{"compound": "trigonal Ca2CdZn3Te6", "space_group": "P3m1, no. 156", "method": "PET-OMat-S (machine-learned potential)", "remark": "without LO-TO splitting", "top optical phonon [cm⁻¹]": 235}
{"compound": "hexagonal HfCoP", "space_group": "P-6m2, no. 187", "method": "HISS+SOC", "remark": "without LO-TO splitting", "top optical phonon [cm⁻¹]": 434}
{"compound": "LaScIn2O6", "space_group": "R-3", "system": "on the lattice of LaAlIn2O6", "method": "r²SCAN", "remark": "without LO-TO splitting", "top optical phonon [cm⁻¹]": 667}
{"compound": "AlInGaBAs4", "space_group": "Pm", "system": "at 3 GPa", "method": "r²SCAN", "remark": "without LO-TO splitting", "top optical phonon [cm⁻¹]": 588}
{"compound": "tetragonal Ca4AsS2Cl", "space_group": "I4/mmm, no. 139", "method": "r²SCAN", "remark": "without LO-TO splitting", "top optical phonon [cm⁻¹]": 237}
{"compound": "tetragonal HfZrCu2", "space_group": "P4mm, no. 99", "method": "HSE06", "remark": "without LO-TO splitting", "top optical phonon [cm⁻¹]": 205}
{"compound": "cubic BaRaCaSO6", "space_group": "F-43m, no. 216", "method": "PBEsol+D3(BJ)", "remark": "without LO-TO splitting", "top optical phonon [cm⁻¹]": 725}
{"compound": "CdAg2VS4", "space_group": "I-4", "method": "PET-OMat-S (machine-learned potential)", "remark": "without LO-TO splitting", "top optical phonon [cm⁻¹]": 389}
{"compound": "monoclinic In2Ga2P2SbAs", "space_group": "P2, no. 3", "method": "r²SCAN", "remark": "without LO-TO splitting", "top optical phonon [cm⁻¹]": 312}
{"compound": "tetragonal Ni3Sn", "space_group": "I4/mmm, no. 139", "method": "PET-MAD-S 1.6 (machine-learned potential)", "remark": "without LO-TO splitting", "top optical phonon [cm⁻¹]": 258}
{"compound": "rhombohedral Ag5Pb", "space_group": "R32, no. 155", "method": "r²SCAN", "remark": "without LO-TO splitting", "top optical phonon [cm⁻¹]": 142}
{"compound": "HfMoSi2C4", "space_group": "P3m1", "system": "+2% biaxial strain in the (0001) plane, other dimensions held", "method": "SevenNet-l3i5 (machine-learned potential)", "remark": "without LO-TO splitting", "top optical phonon [cm⁻¹]": 865}